Calculated properties

CaF2-type CoSi2, substitutional germanium impurity at the cobalt site, sublattice concentration 1/8 by HSE06 => energy of substitution 2.08 eV
cubic TaMn2Ge(110) surface (Fm-3m), 8.3 Å slab by HSE06 => theoretical Eg 0.00 eV
monoclinic TiTa2W2Mo4(100) surface (C2/m), 6.4 Å slab by PET-OMAD-S (machine-learned potential) => surface energy σ 3.29 J/m2
Hf4Ir3Cu (Pmm2), Zn substituting for Cu, 1 in 4 by r2SCAN => energy of substitution -0.03 eV